[PW91] SnHfSe4, sheet: work function = 5.82 eV
[PBEsol] VRe2S4Se2, sheet, +4% in-plane biaxial strain (remark: doubtful): work function = 4.35 eV
[HSE06] CdGaAlS4, sheet (remark: doubtful: this k-mesh is coarse for a metal): work function = 6.95 eV
[PBE] NbHfS4, sheet, +2% in-plane biaxial strain: work function = 5.42 eV
[LDA] C (carbon), sheet, uniaxial strain of +0.75% in the sheet plane, transverse to the shortest primitive vector (remark: doubtful): work function = 4.50 eV
[PBE] V3Se4S2, sheet, constrained to the Sn3Se4S2 lattice: work function = 5.56 eV
[PBE] SnTiS4, sheet, -2% in-plane biaxial strain (remark: doubtful): work function = 6.23 eV
[LDA] ordered Hf0.5Ti0.5Se2, sheet (remark: doubtful): work function = 5.57 eV
[PBE] SnTiSe4, sheet: work function = 5.77 eV
[r2SCAN] NbSe2 (niobium diselenide), sheet, uniaxial strain of +1.5% in the sheet plane, transverse to the shortest primitive vector, no Poisson relaxation: work function = 5.69 eV
[HSE06] ZnAl2S4 (zinc thioaluminate), sheet (remark: doubtful: this k-mesh is coarse for a metal): work function = 6.84 eV
[PW91+SOC] MoReS4, sheet, +1.6% biaxial strain in its plane: work function = 4.54 eV